Simulation summary

fluorine interstitial (F_i) in amorphous In-Zn oxide with In:Zn = 1:1, at a site where it rests at charge -1 as a fluoride ion, with F bonded to In at 2.12 Å, Zn at 2.27 Å, Zn at 2.38 Å, Fermi level at the conduction band minimum, against ½F2 by r²SCAN (remark: a learned potential made the glass; not checked against measurements; one site in one model) -> formation energy in charge state -1 -3.07 eV
fcc Cu(111)/hcp Ru(0001) interface, listed from the bottom up, coherent, strained by up to 3.5%, close-packed rows parallel by GGA-PBEsol (remark: the same calculation in r2SCAN missed its lab check; an idealized interface) -> work of adhesion between the lower Cu and the upper Ru 3.98 J/m^2
low-density a-InGaZnO4 (ρ = 5.53 g/cm³), Zn atom (bonded to 4 O; 2.40 Å from the defect) at interstitial H (charge +1; as a hydroxyl; nearest metals Zn at 2.4 Å, In at 2.6 Å, In at 2.7 Å, Ga at 2.9 Å and In at 3.4 Å) by LAK on r2SCAN geometries (remark: such values missed their lab check; a learned potential made the glass; includes a lasting rearrangement of the glass) -> ⁶⁷Zn NMR quadrupolar coupling parameter C_Q 28.6 MHz
P-4m2 Si3Ge doped with 1.5×10²¹ cm⁻³ N (12.5% of the Ge sites), ordered alloy, periodic array of neutral dopants, at the undoped r2SCAN lattice, site symmetry m, no spin-orbit coupling by TASK on r2SCAN geometries (remark: not checked against measurements; another form is close in energy, and other methods may prefer it) -> ΔE on doping (lowest sublevel of the split CB edge, majority spin) -1.372 eV, lowest majority-spin CBM sublevel spectral weight 16 %, 2nd-lowest majority-spin CBM sublevel shift (doped minus undoped) -0.658 eV, spectral weight of the second-lowest level into which the conduction band edge splits (majority spin) 9 %, shift on doping of the third-lowest level into which the conduction band edge splits (majority spin) 0.130 eV, spectral weight of the third-lowest level into which the conduction band edge splits (majority spin) 53 %
reaction AlH3(N(CH3)3)* → AlH3* + N(CH3)3* on Al-terminated θ-CuAl2(001) precovered with 1.1 dmap per nm², 1.83 nm² cell, dmap: 1-dimethylamino-2-propoxide by RPBE//rev-vdW-DF2 (remark: the surface itself rearranges; no saddle was found on the path) -> proposed-path barrier height above the adsorbed initial state 0.63 eV, E_max of the proposed path vs. gas-phase reactant -0.18 eV
trigonal tellurium, interstitial As atom by r2SCAN+rVV10 with HSE06 band edges (remark: a lower state may be missing; a further charge may be stable; this method missed its lab check) -> lowest stable charge state q -1 e
the reaction Al(N(CH3)2)Cl2* → AlCl2* + N(CH3)2* on Al-terminated RuAl(100) by rev-vdW-DF2 (remark: this method missed its lab check) -> activation energy from the adsorbed reactant 1.30 eV, transition-state energy referenced to the vapour-phase reactant -1.60 eV
hydroxylated alpha-Al2O3 (0001) carrying 15.3 × 10¹⁴ bridging OH/cm², band of the rock of CH3 bonded to Si (mixed with the antisymmetric Si-C stretch of CH3 bonded to Si; the lower in wavenumber of 2 such; one mode per cell) at the reacting site after the step O-H* + SiMe2(NMe2)2 → O-SiMe2(NMe2)* + HNMe2, 1.4 nm² cell by r2SCAN+rVV10 (remark: not checked against measurements; the product may have lower forms) -> IR intensity per cell with the field normal to the surface 3.4 km/mol
gaseous AlEt3(PH3) by PBE0-D3(BJ) -> dipole moment of the molecule, μ 2.98 D, energy of the highest occupied molecular orbital -6.51 eV, calculated E_LUMO − E_HOMO 5.94 eV, ZPE correction to the electronic energy 576.7 kJ mol⁻¹, S⦵(298 K) 510 J/(mol K), harmonic wavenumber of the most intense infrared absorption 3013 cm⁻¹
Si(100)-(2×1):H with one H bonded to each Si of every dimer, band of the Mo-Cl stretch of Cl bonded to Mo (mixed with the skeletal bend at Mo bonded to Cl, two O and Si; one mode per cell) at the reacting site after the step Si-H* + MoO2Cl2 → Si-MoO2Cl* + HCl, 1.2 nm² cell by r2SCAN+rVV10 (remark: the product may have lower forms) -> ν̃_harm 437 cm⁻¹, harmonic frequency with H replaced by D 437 cm⁻¹
Ta vacancy in amorphous Ni50Ta50, mean over sites by RPBE on r2SCAN geometries (remark: not checked against measurements; a learned potential made the glass; only 2 sites gave a value; sites were chosen for an easy hop of the host's atom) -> ΔE‡ for a neighboring Ta atom hopping into the vacancy 0.22 eV
clean Ru(0001) compared with amorphous SiO2 with an OH density of 4.1 nm⁻², initial uptake of RuO4 after the inhibitor 2,2,6,6-tetramethyl-3,5-heptanedione (enol) (100 Pa; a layer with a one-molecule gap in each cell wherever it stays), precursor at 10 Pa by transition-state theory on r2SCAN+rVV10 (no better than guessing on published processes) (remark: this method missed its lab check on sticking probabilities; first steps on ideal surfaces, not a film's selectivity; one patch of a glass that a learned potential made; the slab has a lower form; this approach missed its lab check on selectivity; uptake on Ru(0001) is rough; uptake on SiO2 is rough) -> log10 of the relative uptake rate on Ru(0001) versus SiO2 at 250 °C 3.0
SiHCl2(a) → SiHCl(a) + Cl(a) step on the C49-TiSi2(021) slab terminated by Si (bulk cell with a < c < b) by optB88-vdW//rev-vdW-DF2 (remark: the same calculation in rev-vdW-DF2 missed its lab check) -> activation energy from the adsorbed reactant 0.65 eV
diamond (carbon), monovacancy, net spin 3 μB at charge -1 and 2 μB at charge -2 by HSE (remark: such values missed their lab check) -> reorganisation energy λ for q = -1, starting at the q = -2 equilibrium geometry 0.10 eV, Huang–Rhys factor in charge state -1, starting from the geometry of charge state -2 1.2, effective vibrational quantum ħΩ at charge -1 along the generalized coordinate Q between charge states -1 and -2 80 meV, reorganisation energy λ for q = -2, starting at the q = -1 equilibrium geometry 0.10 eV, Huang–Rhys factor in charge state -2, starting from the geometry of charge state -1 1.2, effective vibrational quantum ħΩ at charge -2 along the generalized coordinate Q between charge states -1 and -2 81 meV
wurtzite aluminium nitride (No. 186), N vacancy defect, charge +2, spin 1/2, about C3v symmetry, nucleus: Al with 4 N at 1.86 to 1.93 Å, 5.1 Å from the atom with the most spin, mean of 3 alike by r2SCAN on HSE06 geometries -> ²⁷Al nuclear quadrupole coupling constant (NQCC) 6.44 MHz, ∫(ρ↑ − ρ↓) dV over the atom's Voronoi cell 0.002 electrons
a-WO3 with 4.1 OH/nm² (W native oxide model), MoCl5 adsorbed on a full inhibitor layer of bis(dimethylamino)dimethylsilane (bound by SiMe2(NMe2)2 + 2 H* → SiC4H13N* + C2H7N; 2.0 per nm²), less one molecule per cell,, 1.46 nm² cell by r2SCAN+rVV10 (remark: not checked against measurements; one patch of a glass that a learned potential made) -> molecular adsorption energy (negative if bound) -1.87 eV
(-211) twin boundary of monoclinic ZrO2 by GGA-PBEsol (remark: not checked against measurements; a lower structure may exist) -> GBE (grain boundary energy) 1.302 J/m^2
aqueous cleavage of the Si-F bond of Si(OSiH3)(OH)2-F (a cluster model of fluorinated SiO2) by water, 3 further explicit waters, in pure water, an alternative to the lowest path found, associative path by PBE0-D3(BJ)/SMD//B3LYP-D4 (remark: this method missed its lab check) -> largest free energy barrier at 25 °C measured from the reactants or any preceding minimum 72.3 kJ mol⁻¹
single F atom inserted into amorphous Ti37Al27C36, mean over cells, most stable site half filled in equilibrium with ideal F2 gas by r²SCAN (remark: not checked against measurements; a cell of the glass isn't fully settled; the glass itself settled at a site, which makes this unsure; a site's energy may be too low, if the glass itself settled; a most stable site has a host atom moved to another place, and a lower one may have been missed; a learned potential made the glass) -> decimal logarithm of the gas-phase pressure in bar at 25 °C -129.1, decimal logarithm of the gas-phase pressure in bar at 100 °C -101.4, decimal logarithm of the gas-phase pressure in bar at 400 °C -52.5
amorphous Si3N4 film surface (4.3 NH2/nm² and 4.3 NH/nm²) against amorphous SiO2 film surface (4.1 OH/nm²), initial uptake of MoCl5 after the inhibitor (dimethylamino)trimethylsilane (100 Pa; a full layer wherever it stays), precursor at 10 Pa by transition-state theory on r2SCAN+rVV10 (no better than guessing on published processes) (remark: this method missed its lab check on sticking probabilities; first steps on ideal surfaces, not a film's selectivity; one patch of a glass that a learned potential made; the slab has a lower form; this approach missed its lab check on selectivity) -> log10 of the ratio of the uptake rate on Si3N4 to that on SiO2 at 250 °C 16.2
the gas-phase ligand exchange WCl6 + AlI3 → WCl5I + AlClI2 by r2SCAN-D4//ωB97X-D3(BJ) (remark: not checked against measurements) -> enthalpy of the singlet transition state relative to the separated reactants at 298 K 25.2 kJ mol⁻¹
Rh(211) with adsorbed BH2Cl by r2SCAN+rVV10//rev-vdW-DF2 (remark: the same calculation in rev-vdW-DF2 missed its lab check on binding energies; the slab's lower magnetic state isn't used) -> ΔG_ads (harmonic approximation, 200 °C, 10 Pa) -1.71 eV, ΔG_ads (harmonic approximation, 300 °C, 10 Pa) -1.45 eV, ΔG_ads (harmonic approximation, 400 °C, 10 Pa) -1.19 eV
zinc-blende SiC (3C, F-43m) containing 4.5×10²⁰ Sn atoms/cm³ in place of 0.926% of the C atoms, periodic array of neutral dopants, at the undoped r2SCAN lattice, no spin-orbit coupling by r²SCAN (remark: the same calculation in HSE06 missed its lab check; other states lie between the host-like edges) -> calculated dopant-induced band-gap change ΔE_g between host-derived band edges 0.073 eV
NH2 on the TiN(111) surface passivated by 1 ML of oxygen in the next nitrogen lattice sites, a third of it O-H groups and the rest bare O, coverage 1.08 per nm², intact by r2SCAN+rVV10 (remark: not checked against measurements; an idealized termination; at best metastable, as a reacted form is lower in r2SCAN+rVV10; a bond of the surface opens) -> binding energy to the surface (negative if bound) -2.04 eV